Simulation summary

PBEsol gives FeTaO4 (I-4m2) a largest spin moment on one atom of 3.622 μB. When FeTaO4 (P42/mnm) is measured, the ordered moment is 2.96 μB (for Fe, 77 K).